* BaTeSe in No. 9: r²SCAN+rVV10 calculated VBM–CBM gap 0.75 eV
* Mg8Mo16O31F in Cm: r²SCAN+U calculated VBM–CBM gap 2.26 eV
* Mg₂₉In₂Te₃₂ in No. 111: HSE06 calculated VBM–CBM gap 1.84 eV
* K₂PaCl₆ in No. 14: r²SCAN+rVV10 calculated VBM–CBM gap 1.35 eV
* KNdCuWO6 in P21: HSE06 (remark: 4f levels left out) calculated VBM–CBM gap 3.77 eV
* BaThS₃ in No. 63: r2SCAN calculated VBM–CBM gap 2.34 eV
* Zr5AgIn2 in I4/mcm: r2SCAN calculated VBM–CBM gap 0.00 eV
* Be₂GeSiN₄ in No. 82: HSE06 calculated VBM–CBM gap 4.72 eV
* HgZn₂Si₃As₆ in No. 33: DD-RSH-CAM with r²SCAN's spin-orbit coupling calculated VBM–CBM gap 1.56 eV
* Cd₃Sn₂TeI₄Br₄ in No. 164: DD-r²SCANH with spin-orbit coupling calculated VBM–CBM gap 1.18 eV
* Cs7AsTe2 in P2/m: HSE06 calculated VBM–CBM gap 0.90 eV
* GdCuHg10Se4S8 in P1: r²SCANh calculated VBM–CBM gap 0.33 eV
* CsMg₂SbTe in No. 164: HSE06+D3 calculated VBM–CBM gap 1.56 eV
* Cs₄Ge₁₁Si₁₂ in No. 223: HSE06 calculated VBM–CBM gap 0.00 eV
* orthorhombic BaGeO₃: HSE06 calculated VBM–CBM gap 5.50 eV
* Sr3HgSnS4F4 in C2221: HSE06 calculated VBM–CBM gap 2.69 eV